According to scalar-relativistic Hartree-Fock, the carbon–nitrogen neutral-atom pair in isolation (lowest-energy state found, classical scattering from the repulsive branch, as a function of c.m. collision energy) (remark: not checked against measurements) has a momentum-transfer cross section (at 100 eV) of 1.16 Å², a momentum-transfer cross section (at 300 eV) of 0.587 Å², a momentum-transfer cross section (at 1000 eV) of 0.205 Å² and a momentum-transfer cross section (at 3000 eV) of 0.0666 Å².
According to scalar-relativistic PBE0, an isolated pair of neutral In and Cs atoms (lowest electronic state found, classical scattering by the repulsive part of the potential, by centre-of-mass energy) (remark: not checked against measurements) has a momentum-transfer cross section (at 100 eV) of 5.93 Å², a momentum-transfer cross section (at 300 eV) of 3.72 Å², a momentum-transfer cross section (at 1000 eV) of 2.11 Å² and a momentum-transfer cross section (at 3000 eV) of 1.13 Å².
At the scalar-relativistic Hartree-Fock level, a free pair of neutral boron atoms (lowest-energy state found, classical scattering from the repulsive branch, as a function of c.m. collision energy) (remark: not checked against measurements) shows a momentum-transfer cross section (at 100 eV) of 0.998 Å², a momentum-transfer cross section (at 300 eV) of 0.410 Å², a momentum-transfer cross section (at 1000 eV) of 0.137 Å² and a momentum-transfer cross section (at 3000 eV) of 0.0387 Å².
According to scalar-relativistic CCSD(T), an isolated pair of neutral Nb and Au atoms (lowest electronic state found, classical scattering by the repulsive part of the potential, by centre-of-mass energy) (remark: not checked against measurements) has a momentum-transfer cross section (at 100 eV) of 5.16 Å² and a momentum-transfer cross section (at 300 eV) of 3.41 Å².
According to scalar-relativistic ωB97M-V, the magnesium–tellurium neutral-atom pair in isolation (lowest-energy state found, classical scattering from the repulsive branch, as a function of c.m. collision energy) (remark: not checked against measurements; the basis may hold a barely bound electron too tightly) has a momentum-transfer cross section (at 3000 eV) of 0.545 Å².
At the scalar-relativistic PBE0 level, the xenon–tantalum neutral-atom pair in isolation (lowest-energy state found, classical scattering from the repulsive branch, as a function of c.m. collision energy) (remark: not checked against measurements) shows a momentum-transfer cross section (at 100 eV) of 6.01 Å², a momentum-transfer cross section (at 300 eV) of 3.79 Å², a momentum-transfer cross section (at 1000 eV) of 2.13 Å² and a momentum-transfer cross section (at 3000 eV) of 1.20 Å².
At the scalar-relativistic r²SCAN level, an isolated pair of neutral Al and Ge atoms (lowest electronic state found, classical scattering by the repulsive part of the potential, by centre-of-mass energy) (remark: not checked against measurements) shows a momentum-transfer cross section (at 100 eV) of 3.09 Å², a momentum-transfer cross section (at 300 eV) of 1.80 Å², a momentum-transfer cross section (at 1000 eV) of 0.904 Å² and a momentum-transfer cross section (at 3000 eV) of 0.416 Å².
According to scalar-relativistic LDA, the cesium–hafnium neutral-atom pair in isolation (lowest-energy state found, classical scattering from the repulsive branch, as a function of c.m. collision energy) (remark: not checked against measurements) has a momentum-transfer cross section (at 100 eV) of 5.90 Å², a momentum-transfer cross section (at 300 eV) of 3.73 Å², a momentum-transfer cross section (at 1000 eV) of 2.11 Å² and a momentum-transfer cross section (at 3000 eV) of 1.19 Å².